Computed values

When GaN (wurtzite), Sc content 25% of all cation sites, adjacent basal planes filled in turn by Sc (zero stress, Ga₃₆Sc₁₂N₄₈ supercell, homogeneous polarization switching via the layered hexagonal phase) is calculated with r2SCAN+rVV10 (remark: not checked against measurements), the switching barrier is 311.5 meV per formula unit and the energy of the reversed state relative to the start, with the dopants left in place is 0.0 meV per formula unit. When one F atom replacing one O atom in amorphous In-Ga-Zn oxide (In:Ga:Zn atomic ratio 5:1:3) (oxygen position formerly bound to one gallium (1.88 Å) and three indium atoms (2.16, 2.18, 2.23 Å)) is calculated with DD-PBE0 (remark: a learned potential made the glass; not checked against measurements; one site in one model), the reaction energy of filling the O vacancy (negative if favourable) (from ½F2, charge 0 when empty and +1 when filled, Fermi level at the conduction band minimum) is -4.38 eV and the reaction energy of filling the O vacancy (negative if favourable) (from ½F2, charge +2 when empty and +1 when filled, Fermi level at the conduction band minimum) is -4.18 eV. When the reaction Hf(NMe2)4 → C8H23HfN4* + H* (by C-H scission; Hf(NMe2)4 = tetrakis(dimethylamido)hafnium) at a full inhibitor layer of benzotriazole (bound by benzotriazole → C6H5N3*; 1.9 per nm²), less one molecule per cell, on bare Ru(0001) (1.57 nm² cell, gas at 10 Pa) is calculated with transition-state theory on rev-vdW-DF2//r2SCAN+rVV10 (remark: not checked against measurements; with estimated vibrations), the Arrhenius activation energy of the reaction from the adsorbed state (250 °C) is 0.34 eV, the log10 of the rate constant of the reaction from the adsorbed state in s⁻¹ (250 °C) is 9.8, the log10 of the reverse rate constant in s⁻¹ (250 °C) is 5.8 and the log10 of the reaction probability per collision (250 °C) is 0.0. We ran ωB97M-V//r2SCAN+rVV10 on the etch step (*N)2(*NH)Si(NH2) + SF4(g) → (*N)2(*NH)SiF + SF3(NH2)(g) (SF4 replacing NH2) on beta-Si₃N₄ (0001) surface bearing 6.0 NH₂ and 6.0 NH per nm² (lateral cell area of 1.50 nm²) (remark: not checked against measurements) and found that its adsorption energy before reaction (negative if bound) is -0.46 eV, its reaction energy (from the separated reactants to the separated products) is -1.44 eV, its reaction energy (from the separated reactants to the adsorbed products, before desorption) is -2.15 eV and its desorption energy of the gaseous product is 0.70 eV. When the transition state of the gas-phase reaction Ru(C6H6) + Si(OH)4 → RuH(OSi(OH)3)(C6H6) (singlet path; second reactant: a molecular model of a silanol, in a model with no Si-H; surface modeled: silica) is calculated with ωB97X-D3(BJ) (remark: another of the model's groups binds in the highest saddle, which may lie too low), the H-O distance (breaking bond) is 1.20 Å, the H-O Mayer bond order (breaking bond) is 0.46, the Ru-H distance (forming bond) is 1.71 Å, the Ru-H Mayer bond order (forming bond) is 0.50, the Ru-O distance (forming bond) is 2.23 Å and the Ru-O Mayer bond order (forming bond) is 0.30. When the F_O–S_O center in quartz (SiO₂) in P3₂21, no. 154 (defect charge of -1) is calculated with DFT-r2SCAN, the Bader charge of Si (one atom 0.4 Å from the defect's centre) is 2.62 e, the Bader charge of O (one atom 1.8 Å from the defect's centre) is -1.61 e, the Bader charge of O (one atom 2.0 Å from the defect's centre) is -1.61 e, the Bader charge of Si (one atom 2.1 Å from the defect's centre) is 2.21 e, the Bader charge of O (one atom 3.0 Å from the defect's centre) is -1.62 e and the Bader charge of O (one atom 3.1 Å from the defect's centre) is -1.62 e. We ran ωB97M-V/SMD//B3LYP-D4 with no outer waters on the aqueous conversion of [Ta(O2)(OH)4(H2O)]⁻ (distorted pentagonal bipyramidal, singlet, ligand bound by 2 O) to [TaO(O2)(OH)2(H2O)]⁻ (octahedral, singlet, ligand bound by 2 O) (balanced by liquid water; ligand, in any protonation state: peroxide) (remark: not checked against measurements) and found that its standard Gibbs energy change at 25 °C is 10.4 kJ/mol. We ran PBE0-D3(BJ)//ωB97X-D3(BJ) on the process AlClBr(g) + e⁻ → AlBr(g) + Cl⁺(g) + 2e⁻ (remark: not checked against measurements) and found that its thermochemical threshold energy at 0 K is 16.10 eV. When interstitial Pt in 4H-SiC in P63mc (in its lowest form at each charge) is calculated with DFT-HSE06 (remark: not checked against measurements), the transition level above the valence band top at a hydrostatic volume change of -1.5% (+1/0) is 1.087 eV, the transition level above the valence band top at a hydrostatic volume change of +1.5% (+1/0) is 1.061 eV, the transition level above the valence band top at -2% biaxial strain in the (001) plane (+1/0) is 1.155 eV, the transition level above the valence band top at -1% strain under uniaxial stress along [100] in the most favourable orientation (+1/0) is 1.005 eV and the transition level above the valence band top at +1% strain under uniaxial stress along [100] in the most favourable orientation (+1/0) is 0.955 eV. We ran PBEsol (partly with r2SCAN force constants) + T-matrix and Boltzmann transport on N on O's site in ZnInGaO4 in R3m (ordered model, (3 Ga + 1 Zn)-coordinated O site, neutral, 1 unpaired electron, 1e20 defects/cm³, averaged over directions) (remark: the same calculation in r2SCAN missed its lab check; leaves out scattering by the defect's spin or reorientation; the real, disordered material conducts heat much less well) and found that its lattice thermal conductivity at 200 K is 38.3 W/(m K), its lattice thermal conductivity at 400 K is 15.7 W/(m K) and its lattice thermal conductivity at 600 K is 9.82 W/(m K). We ran LDA on rescaled PBEsol geometries on a kink in the A step (close-packed, with a square microfacet) on the (111) surface of Cu in Fm-3m (unreconstructed, from the vicinal (9 7 13) surface with kinks 6.3 Å apart and terraces 8.5 Å wide) (remark: the same calculation in r2SCAN+rVV10 missed its lab check) and found that its kink formation energy is 158 meV, its mean distance between thermal kinks (estimated at 25 °C for independent kinks) is 60 nm, its mean distance between thermal kinks (estimated at 200 °C for independent kinks) is 6.4 nm and its mean distance between thermal kinks (estimated at 400 °C for independent kinks) is 2.2 nm. We ran rev-vdW-DF2//r2SCAN+rVV10 on the reaction Cl* + H* → HCl(g) (recombinative desorption) at neighbouring atoms of two dimers in one row (Si-Cl and Si-H) on otherwise hydrogen-covered Si₀.₅Ge₀.₅(001)-(2×1) surface (2.46 nm² slab cell) (remark: not checked against measurements; one random arrangement of the alloy) and found that its reaction energy (to the separated products) is 3.12 eV, its reaction energy (to the adsorbed products, before desorption) is 2.84 eV and its desorption energy of the gaseous product is 0.28 eV. When the reaction SiCl2N(CH3)2* → N(CH3)2* + SiCl2* on Si/Ti-terminated C54-TiSi2(131) (axes a < b < c) is calculated with harmonic transition-state theory on optB88-vdW//rev-vdW-DF2 (remark: the same calculation in rev-vdW-DF2 missed its lab check on barriers), the log10 of the forward rate constant in s⁻¹ (200 °C) is 3.4, the log10 of the forward rate constant in s⁻¹ (300 °C) is 5.1, the log10 of the forward rate constant in s⁻¹ (400 °C) is 6.3 and the log10 of the backward rate constant in s⁻¹ (300 °C, per site at unit coverages) is -0.8. We ran PBE0-D3(BJ) on gaseous Sc(nPr)Cl2 and found that its dipole moment is 4.32 D, its HOMO energy is -7.05 eV, its calculated HOMO-LUMO gap is 5.49 eV, its zero-point energy is 247.0 kJ/mol, its standard entropy at 298 K is 402 J/(mol K) and its harmonic wavenumber of the strongest infrared band is 493 cm-1. When the Li_Ga–V_O center in beta-Ga₂O₃ (ground-state configuration in each charge state) is calculated with DFT-HSE06 (remark: the supercell may bias an open shell's anisotropy; not checked against measurements), the lowest principal value of the elastic dipole (positive if it expands the crystal) (charge +2, Fermi level at the valence band top) is 0.6 eV, the middle principal value of the elastic dipole (positive if it expands the crystal) (charge +2, Fermi level at the valence band top) is 7.7 eV and the highest principal value of the elastic dipole (positive if it expands the crystal) (charge +2, Fermi level at the valence band top) is 9.3 eV. When a regular In-O bond near the interface of amorphous HfO2 on amorphous InGaZn4O7 (0.7 Å into the amorphous InGaZn4O7 from interface 2, total charge 0, reaction: among the atoms of In-O + HF, a step that breaks Ga-F, Zn-O, Zn-O, Zn-O, O-Hf, Hf-O, Hf-O and O-H and forms Zn-F, Zn-O, Zn-O, O-Hf, O-Hf, Hf-O, Hf-O and O-H) is calculated with HISS + transition-state theory with a kT/h prefactor (remark: one path at one site in one model; a more direct path may be much lower; an end point may not be fully relaxed; may include a change elsewhere in the stack; more than one step, with one saddle converged; not checked against measurements), the log10 of the zero-point-corrected forward rate per second (at 125 °C) is 0.4, the log10 of the zero-point-corrected forward rate per second (at 400 °C) is 5.7, the log10 of the zero-point-corrected reverse rate per second (at 125 °C) is 1.5 and the log10 of the zero-point-corrected reverse rate per second (at 400 °C) is 6.4.